Relaxed structures from a DFT study of AsH3 adsorbed on bare wurtzite ZnO(10-10)

They can include metastable forms and reference structures, such as a clean host or a free molecule. Learned potentials proposed many of the starting structures, and made any amorphous part.

A slab (AsH3O64Zn64), relaxed in r2SCAN+rVV10 with the first 64 atoms held:
132
Lattice="12.9027 0 0 0 10.3924 0 0 0 26" pbc="T T F"
O 1.611 1.972 5
O 4.837 1.972 5
O 8.062 1.972 5
O 11.288 1.972 5
O 1.611 7.168 5
O 4.837 7.168 5
O 8.062 7.168 5
O 11.288 7.168 5
Zn 1.607 0.163 5.344
Zn 4.833 0.163 5.344
Zn 8.059 0.163 5.344
Zn 11.284 0.163 5.344
Zn 1.607 5.359 5.344
Zn 4.833 5.359 5.344
Zn 8.059 5.359 5.344
Zn 11.284 5.359 5.344
Zn 3.224 2.578 5.815
Zn 6.45 2.578 5.815
Zn 9.675 2.578 5.815
Zn 12.901 2.578 5.815
Zn 3.224 7.774 5.815
Zn 6.45 7.774 5.815
Zn 9.675 7.774 5.815
Zn 12.901 7.774 5.815
O 3.22 4.541 5.964
O 6.446 4.541 5.964
O 9.671 4.541 5.964
O 12.897 4.541 5.964
O 3.22 9.737 5.964
O 6.446 9.737 5.964
O 9.671 9.737 5.964
O 12.897 9.737 5.964
O 0.003 1.941 7.765
O 3.228 1.941 7.765
O 6.454 1.941 7.765
O 9.68 1.941 7.765
O 0.003 7.137 7.765
O 3.228 7.137 7.765
O 6.454 7.137 7.765
O 9.68 7.137 7.765
Zn -0.001 5.179 7.878
Zn 3.225 5.179 7.878
Zn 6.45 5.179 7.878
Zn 9.676 5.179 7.878
Zn -0.001 10.376 7.878
Zn 3.225 10.376 7.878
Zn 6.45 10.376 7.878
Zn 9.676 10.376 7.878
Zn 1.616 2.556 8.675
Zn 4.841 2.556 8.675
Zn 8.067 2.556 8.675
Zn 11.293 2.556 8.675
Zn 1.616 7.752 8.675
Zn 4.841 7.752 8.675
Zn 8.067 7.752 8.675
Zn 11.293 7.752 8.675
O 1.612 4.53 8.758
O 4.838 4.53 8.758
O 8.064 4.53 8.758
O 11.289 4.53 8.758
O 1.612 9.726 8.758
O 4.838 9.726 8.758
O 8.064 9.726 8.758
O 11.289 9.726 8.758
O 1.614 1.931 10.56
O 4.856 1.939 10.565
O 8.066 1.927 10.551
O 11.276 1.939 10.565
Zn 1.613 5.154 10.642
Zn 4.836 5.151 10.64
Zn 8.065 5.153 10.639
Zn 11.294 5.151 10.64
O 1.614 7.13 10.561
O 4.836 7.128 10.558
O 8.066 7.129 10.557
O 11.295 7.127 10.558
Zn 1.613 10.35 10.645
Zn 4.842 10.36 10.638
Zn 8.065 10.352 10.635
Zn 11.288 10.36 10.638
Zn 3.234 2.578 11.433
Zn 12.897 2.578 11.433
Zn 0.001 7.782 11.437
Zn 3.228 7.782 11.437
Zn 6.451 7.763 11.438
Zn 9.68 7.763 11.438
Zn 6.48 2.59 11.468
Zn 9.652 2.59 11.467
O 6.45 4.548 11.544
O 9.68 4.548 11.544
O 6.454 9.724 11.549
O 9.676 9.724 11.548
O 0.003 4.537 11.554
O 3.224 4.537 11.554
O 3.231 9.74 11.558
O 12.899 9.74 11.558
O 0 1.945 13.351
O 3.229 1.945 13.351
O 6.471 1.955 13.355
O 9.661 1.955 13.354
O 3.23 7.147 13.353
O 6.46 7.127 13.354
O 9.671 7.127 13.354
O 12.901 7.146 13.353
Zn 6.476 5.146 13.496
Zn 9.655 5.146 13.496
Zn 3.231 5.18 13.499
Zn 12.9 5.18 13.499
Zn 3.236 10.374 13.509
Zn 6.448 10.39 13.463
Zn 9.682 10.39 13.462
Zn 12.895 10.374 13.509
Zn 4.852 2.77 13.941
Zn 11.279 2.77 13.94
Zn 1.614 2.771 13.954
Zn 1.614 7.965 13.962
Zn 4.85 7.957 13.961
Zn 8.066 7.965 13.953
Zn 11.281 7.957 13.961
Zn 8.066 2.649 14.297
O 8.065 4.522 14.313
O 1.614 4.578 14.317
O 4.843 4.575 14.318
O 11.287 4.575 14.318
O 1.614 9.773 14.321
O 4.857 9.766 14.33
O 8.066 9.777 14.325
O 11.274 9.766 14.329
As 8.078 1.342 16.432
H 6.945 0.411 16.727
H 9.224 0.419 16.706
H 8.088 2.08 17.75

A slab (AsH3O64Zn64), relaxed in r2SCAN+rVV10 with the first 64 atoms held:
132
Lattice="12.9027 0 0 0 10.3924 0 0 0 26" pbc="T T F"
O 1.611 1.972 5
O 4.837 1.972 5
O 8.062 1.972 5
O 11.288 1.972 5
O 1.611 7.168 5
O 4.837 7.168 5
O 8.062 7.168 5
O 11.288 7.168 5
Zn 1.607 0.163 5.344
Zn 4.833 0.163 5.344
Zn 8.059 0.163 5.344
Zn 11.284 0.163 5.344
Zn 1.607 5.359 5.344
Zn 4.833 5.359 5.344
Zn 8.059 5.359 5.344
Zn 11.284 5.359 5.344
Zn 3.224 2.578 5.815
Zn 6.45 2.578 5.815
Zn 9.675 2.578 5.815
Zn 12.901 2.578 5.815
Zn 3.224 7.774 5.815
Zn 6.45 7.774 5.815
Zn 9.675 7.774 5.815
Zn 12.901 7.774 5.815
O 3.22 4.541 5.964
O 6.446 4.541 5.964
O 9.671 4.541 5.964
O 12.897 4.541 5.964
O 3.22 9.737 5.964
O 6.446 9.737 5.964
O 9.671 9.737 5.964
O 12.897 9.737 5.964
O 0.003 1.941 7.765
O 3.228 1.941 7.765
O 6.454 1.941 7.765
O 9.68 1.941 7.765
O 0.003 7.137 7.765
O 3.228 7.137 7.765
O 6.454 7.137 7.765
O 9.68 7.137 7.765
Zn -0.001 5.179 7.878
Zn 3.225 5.179 7.878
Zn 6.45 5.179 7.878
Zn 9.676 5.179 7.878
Zn -0.001 10.376 7.878
Zn 3.225 10.376 7.878
Zn 6.45 10.376 7.878
Zn 9.676 10.376 7.878
Zn 1.616 2.556 8.675
Zn 4.841 2.556 8.675
Zn 8.067 2.556 8.675
Zn 11.293 2.556 8.675
Zn 1.616 7.752 8.675
Zn 4.841 7.752 8.675
Zn 8.067 7.752 8.675
Zn 11.293 7.752 8.675
O 1.612 4.53 8.758
O 4.838 4.53 8.758
O 8.064 4.53 8.758
O 11.289 4.53 8.758
O 1.612 9.726 8.758
O 4.838 9.726 8.758
O 8.064 9.726 8.758
O 11.289 9.726 8.758
O 1.614 1.927 10.551
O 4.824 1.939 10.565
O 8.066 1.931 10.56
O 11.307 1.939 10.565
Zn 1.613 5.153 10.639
Zn 4.843 5.151 10.64
Zn 8.065 5.154 10.642
Zn 11.287 5.151 10.64
O 1.614 7.129 10.557
O 4.844 7.127 10.558
O 8.066 7.13 10.561
O 11.287 7.127 10.558
Zn 8.065 10.35 10.645
Zn 1.613 10.352 10.635
Zn 4.837 10.36 10.638
Zn 11.293 10.36 10.638
Zn 6.446 2.578 11.433
Zn 9.685 2.578 11.433
Zn 0 7.763 11.438
Zn 3.229 7.763 11.438
Zn 6.452 7.782 11.437
Zn 9.679 7.782 11.437
Zn 0.028 2.589 11.468
Zn 3.2 2.59 11.468
O 3.228 4.548 11.544
O 12.901 4.548 11.544
O 0.003 9.724 11.548
O 3.224 9.724 11.548
O 6.454 4.537 11.554
O 9.675 4.537 11.554
O 6.447 9.74 11.558
O 9.682 9.74 11.558
O 6.451 1.944 13.351
O 9.68 1.944 13.351
O 0.019 1.955 13.355
O 3.21 1.955 13.355
O 0.009 7.127 13.354
O 3.22 7.127 13.354
O 6.45 7.146 13.353
O 9.681 7.146 13.353
Zn 0.025 5.145 13.496
Zn 3.203 5.145 13.496
Zn 6.449 5.18 13.499
Zn 9.682 5.179 13.499
Zn 3.231 10.39 13.463
Zn 6.444 10.374 13.509
Zn 9.687 10.374 13.509
Zn 12.899 10.39 13.463
Zn 4.828 2.77 13.941
Zn 11.303 2.77 13.941
Zn 8.066 2.771 13.954
Zn 1.614 7.965 13.953
Zn 4.83 7.957 13.961
Zn 8.066 7.965 13.962
Zn 11.301 7.957 13.961
Zn 1.614 2.649 14.297
O 1.614 4.521 14.313
O 4.836 4.575 14.318
O 8.065 4.577 14.317
O 11.294 4.575 14.318
O 1.614 9.777 14.325
O 4.822 9.766 14.329
O 8.065 9.772 14.321
O 11.308 9.766 14.329
As 1.62 1.342 16.432
H 0.483 0.414 16.722
H 2.763 0.417 16.712
H 1.625 2.078 17.751

A slab (AsH3O64Zn64), relaxed in r2SCAN+rVV10 with the first 64 atoms held:
132
Lattice="12.9027 0 0 0 10.3924 0 0 0 26" pbc="T T F"
O 1.611 1.972 5
O 4.837 1.972 5
O 8.062 1.972 5
O 11.288 1.972 5
O 1.611 7.168 5
O 4.837 7.168 5
O 8.062 7.168 5
O 11.288 7.168 5
Zn 1.607 0.163 5.344
Zn 4.833 0.163 5.344
Zn 8.059 0.163 5.344
Zn 11.284 0.163 5.344
Zn 1.607 5.359 5.344
Zn 4.833 5.359 5.344
Zn 8.059 5.359 5.344
Zn 11.284 5.359 5.344
Zn 3.224 2.578 5.815
Zn 6.45 2.578 5.815
Zn 9.675 2.578 5.815
Zn 12.901 2.578 5.815
Zn 3.224 7.774 5.815
Zn 6.45 7.774 5.815
Zn 9.675 7.774 5.815
Zn 12.901 7.774 5.815
O 3.22 4.541 5.964
O 6.446 4.541 5.964
O 9.671 4.541 5.964
O 12.897 4.541 5.964
O 3.22 9.737 5.964
O 6.446 9.737 5.964
O 9.671 9.737 5.964
O 12.897 9.737 5.964
O 0.003 1.941 7.765
O 3.228 1.941 7.765
O 6.454 1.941 7.765
O 9.68 1.941 7.765
O 0.003 7.137 7.765
O 3.228 7.137 7.765
O 6.454 7.137 7.765
O 9.68 7.137 7.765
Zn -0.001 5.179 7.878
Zn 3.225 5.179 7.878
Zn 6.45 5.179 7.878
Zn 9.676 5.179 7.878
Zn -0.001 10.376 7.878
Zn 3.225 10.376 7.878
Zn 6.45 10.376 7.878
Zn 9.676 10.376 7.878
Zn 1.616 2.556 8.675
Zn 4.841 2.556 8.675
Zn 8.067 2.556 8.675
Zn 11.293 2.556 8.675
Zn 1.616 7.752 8.675
Zn 4.841 7.752 8.675
Zn 8.067 7.752 8.675
Zn 11.293 7.752 8.675
O 1.612 4.53 8.758
O 4.838 4.53 8.758
O 8.064 4.53 8.758
O 11.289 4.53 8.758
O 1.612 9.726 8.758
O 4.838 9.726 8.758
O 8.064 9.726 8.758
O 11.289 9.726 8.758
O 1.614 1.932 10.557
O 4.844 1.931 10.558
O 8.066 1.934 10.561
O 11.287 1.931 10.558
Zn 1.613 5.156 10.635
Zn 4.837 5.163 10.639
Zn 8.065 5.154 10.645
Zn 11.293 5.163 10.638
O 1.614 7.123 10.551
O 4.824 7.135 10.565
O 8.066 7.128 10.56
O 11.307 7.135 10.565
Zn 1.613 10.349 10.639
Zn 4.843 10.347 10.64
Zn 11.287 10.347 10.64
Zn 8.065 10.35 10.642
Zn 0 2.566 11.438
Zn 3.229 2.566 11.438
Zn 6.452 2.586 11.437
Zn 9.679 2.586 11.437
Zn 6.446 7.774 11.433
Zn 9.685 7.774 11.433
O 0.003 4.527 11.548
O 3.224 4.527 11.548
Zn 0.028 7.786 11.468
Zn 3.2 7.786 11.468
O 3.228 9.744 11.544
O 12.901 9.744 11.544
O 6.447 4.543 11.558
O 9.682 4.543 11.558
O 6.454 9.733 11.554
O 9.675 9.733 11.554
O 0.008 1.931 13.354
O 3.22 1.931 13.354
O 6.45 1.95 13.353
O 9.681 1.95 13.353
O 6.451 7.14 13.351
O 9.68 7.141 13.351
O 0.019 7.151 13.355
O 3.21 7.151 13.355
Zn 3.232 5.193 13.462
Zn 6.443 5.178 13.509
Zn 9.687 5.178 13.509
Zn 12.899 5.194 13.463
Zn 0.024 10.341 13.496
Zn 3.203 10.341 13.496
Zn 6.449 10.375 13.499
Zn 9.682 10.376 13.5
Zn 4.827 7.966 13.941
Zn 11.304 7.966 13.941
Zn 1.614 2.769 13.952
Zn 4.83 2.76 13.961
Zn 8.066 2.768 13.962
Zn 11.301 2.761 13.961
Zn 8.065 7.966 13.954
O 1.614 4.58 14.324
O 4.822 4.569 14.33
O 8.065 4.576 14.321
O 11.308 4.57 14.33
Zn 1.614 7.845 14.298
O 1.614 9.717 14.312
O 4.836 9.771 14.318
O 8.065 9.773 14.317
O 11.294 9.771 14.318
As 1.62 6.536 16.432
H 0.48 5.609 16.72
H 2.761 5.607 16.71
H 1.625 7.271 17.752

A slab (AsH3O64Zn64), relaxed in r2SCAN+rVV10 with the first 64 atoms held:
132
Lattice="12.9027 0 0 0 10.3924 0 0 0 26" pbc="T T F"
O 1.611 1.972 5
O 4.837 1.972 5
O 8.062 1.972 5
O 11.288 1.972 5
O 1.611 7.168 5
O 4.837 7.168 5
O 8.062 7.168 5
O 11.288 7.168 5
Zn 1.607 0.163 5.344
Zn 4.833 0.163 5.344
Zn 8.059 0.163 5.344
Zn 11.284 0.163 5.344
Zn 1.607 5.359 5.344
Zn 4.833 5.359 5.344
Zn 8.059 5.359 5.344
Zn 11.284 5.359 5.344
Zn 3.224 2.578 5.815
Zn 6.45 2.578 5.815
Zn 9.675 2.578 5.815
Zn 12.901 2.578 5.815
Zn 3.224 7.774 5.815
Zn 6.45 7.774 5.815
Zn 9.675 7.774 5.815
Zn 12.901 7.774 5.815
O 3.22 4.541 5.964
O 6.446 4.541 5.964
O 9.671 4.541 5.964
O 12.897 4.541 5.964
O 3.22 9.737 5.964
O 6.446 9.737 5.964
O 9.671 9.737 5.964
O 12.897 9.737 5.964
O 0.003 1.941 7.765
O 3.228 1.941 7.765
O 6.454 1.941 7.765
O 9.68 1.941 7.765
O 0.003 7.137 7.765
O 3.228 7.137 7.765
O 6.454 7.137 7.765
O 9.68 7.137 7.765
Zn -0.001 5.179 7.878
Zn 3.225 5.179 7.878
Zn 6.45 5.179 7.878
Zn 9.676 5.179 7.878
Zn -0.001 10.376 7.878
Zn 3.225 10.376 7.878
Zn 6.45 10.376 7.878
Zn 9.676 10.376 7.878
Zn 1.616 2.556 8.675
Zn 4.841 2.556 8.675
Zn 8.067 2.556 8.675
Zn 11.293 2.556 8.675
Zn 1.616 7.752 8.675
Zn 4.841 7.752 8.675
Zn 8.067 7.752 8.675
Zn 11.293 7.752 8.675
O 1.612 4.53 8.758
O 4.838 4.53 8.758
O 8.064 4.53 8.758
O 11.289 4.53 8.758
O 1.612 9.726 8.758
O 4.838 9.726 8.758
O 8.064 9.726 8.758
O 11.289 9.726 8.758
O 1.63 1.939 10.565
O 4.84 1.927 10.551
O 8.05 1.939 10.565
O 11.292 1.931 10.56
Zn 1.61 5.151 10.64
Zn 4.839 5.153 10.639
Zn 8.069 5.151 10.64
Zn 11.291 5.154 10.642
O 1.611 7.127 10.558
O 4.84 7.129 10.557
O 8.07 7.127 10.558
O 11.291 7.13 10.561
Zn 11.291 10.35 10.645
Zn 1.616 10.36 10.638
Zn 4.839 10.352 10.635
Zn 8.062 10.36 10.638
Zn 0.008 2.578 11.433
Zn 9.672 2.578 11.433
Zn 0.002 7.782 11.437
Zn 3.226 7.763 11.438
Zn 6.455 7.763 11.438
Zn 9.678 7.782 11.437
Zn 3.254 2.59 11.467
Zn 6.426 2.589 11.467
O 3.224 4.548 11.544
O 6.454 4.548 11.544
O 3.228 9.724 11.548
O 6.45 9.724 11.548
O 9.68 4.537 11.554
O 12.901 4.537 11.554
O 0.005 9.74 11.558
O 9.673 9.74 11.558
O 0.003 1.945 13.351
O 9.677 1.944 13.351
O 3.245 1.955 13.355
O 6.435 1.955 13.354
O 0.004 7.146 13.353
O 3.234 7.127 13.354
O 6.446 7.127 13.354
O 9.676 7.146 13.353
Zn 3.25 5.146 13.496
Zn 6.429 5.146 13.496
Zn 0.005 5.18 13.499
Zn 9.674 5.18 13.499
Zn 0.01 10.374 13.509
Zn 3.223 10.39 13.463
Zn 6.457 10.39 13.463
Zn 9.67 10.374 13.508
Zn 1.627 2.77 13.941
Zn 8.054 2.77 13.94
Zn 11.291 2.771 13.954
Zn 1.624 7.957 13.961
Zn 4.84 7.964 13.953
Zn 8.056 7.957 13.961
Zn 11.291 7.964 13.962
Zn 4.84 2.65 14.297
O 4.84 4.522 14.312
O 1.618 4.574 14.318
O 8.062 4.575 14.318
O 11.291 4.577 14.317
O 1.631 9.766 14.329
O 4.84 9.776 14.325
O 8.049 9.766 14.329
O 11.291 9.772 14.321
As 4.843 1.343 16.432
H 3.703 0.418 16.72
H 5.982 0.414 16.713
H 4.85 2.079 17.751
